DFT results

Formula & Space group & Case & Functional & Cell volume per atom [Å³ per atom] \\
\hline
Pb3Hg5S6Se2 & P3m1 & - & PBEsol & 29 \\
Mo1 Sn1 W1 & I4/mmm & pressurized to 4.5 GPa & r²SCAN+rVV10 & 18 \\